DFT results

## Cs2CuAuBr6 (I4/mmm), (100) surface, 3.8 Å film
DFT-HSE06 results
conduction band minimum below the vacuum level: 4.74 eV

## tetragonal ordered In0.5Ga0.5S (#140), Si substituting for Ga, 1 in 8
DFT-r2SCAN results
substitution energy: 0.58 eV

## PdCa3Ba, film with its surfaces parallel to the (10-10) planes, about 14 Å thick (on the ordered crystal's own axes)
DFT-HSE06 results
computed band-gap energy: 0.00 eV

## In4PAs3 (R-3m), (11-20) surface, 7.9 Å film
DFT-r2SCAN results
E_surf: 0.56 J/m²

## tetragonal BiIn2Ti5 (#139)
PET-OMat-S (machine-learned potential) results
elastic modulus C44: 73.79 GPa
Poisson's ratio from the Hill-averaged bulk and shear moduli: 0.317
vL (polycrystal): 4.562 km s⁻¹
polycrystalline transverse sound velocity: 2.363 km s⁻¹
θD from the mean sound velocity: 294.7 K

## monoclinic Sn2AgAu(0 1 0) surface (#11), 4.3 Å film
DFT-HSE06 results
remark: doubtful: the k-mesh, or the interpolation on it, may be too coarse
work function: 4.43 eV

## rhombohedral ordered In0.75Ga0.25P (#160), Se substituting for P (site 4 of 8), 1 in 24
DFT-HSE06 results
substitution energy: 0.51 eV

## ZrPt6Zn5 (C2/m), neutral Zr-on-Pt antisite (next to 4 Pt, 7 Zn and 1 Zr), 36-atom cell, from the pure elements
r²SCAN+SOC results
remark: doubtful: it includes the strain energy of another functional's geometry
formation energy: 0.92 eV

## monoclinic Zn2Ca3Si4(1 1 0) surface (#12), 7.7 Å film
DFT-HSE06 results
computed band-gap energy: 0.00 eV

## orthorhombic NiCdF4(1 0 0) surface (#65), 10.4 Å film
vdW-DF2 results
largest local spin magnetic moment μ_spin: 1.698 μB

## CsC (P31m), neutral C interstitial, 36-atom cell, C-rich
DFT (LDA) results
remark: doubtful: it includes the strain energy of another functional's geometry
formation energy: 0.59 eV

## Co3Si (P63/mmc), In substituting for Co, 1 in 18
DFT-PBEsol results
DOS within ~0.4 eV of EF: 1.326 states/eV per atom